Formula	Space group	System	Theory	Result
triclinic CeHf₃O₈	P1	at 600 K	r²SCAN	frequency below which heat is carried (50%) 63 cm-1; frequency below which heat is carried (90%) 329 cm-1
L12 ZrRh3	Pm-3m	-	r²SCAN	superconducting temperature at other mu star (0.10) 1.3 K; superconducting temperature at other mu star (0.16) 0.24 K